DFT results

## Au4CuSn3 in #187, neutral antisite Cu on the Sn sublattice (site 2 of 2), 32 atoms/cell
r2SCAN results
average displacement of first-nearest-neighbor atoms away from the defect site: -0.118 angstrom
largest host-atom relaxation distance: 0.119 angstrom

## Pd4AuIn3 in #123, neutral antisite Au on the Pd sublattice, 32 atoms/cell
r2SCAN results
remark: doubtful: the result may have an error that comes from the set-up or the analysis
average displacement of first-nearest-neighbor atoms away from the defect site: 0.028 angstrom

## Ti5TaSb2 in #115, neutral antisite Ti on the Ta sublattice, 32 atoms/cell
r2SCAN results
average displacement of first-nearest-neighbor atoms away from the defect site: 0.008 angstrom
largest host-atom relaxation distance: 0.032 angstrom

## Sn4Si4CGe7 in Pm, neutral Sn vacancy (site 2 of 4), 32-atom cell
PBEsol results
average displacement of first-nearest-neighbor atoms away from the defect site: -0.067 angstrom
largest host-atom relaxation distance: 0.547 angstrom